Computed values

* In2Sr5P6 (Pbam): r2SCAN+rVV10 and r2SCAN electron Fröhlich coupling constant 0.758, electron polaron stabilization energy 24 meV, electron effective mass including polaronic renormalisation 0.43 m0, Fröhlich α (holes) 1.15, h⁺ polaron binding energy 36 meV, polaron mass for holes 0.91 m0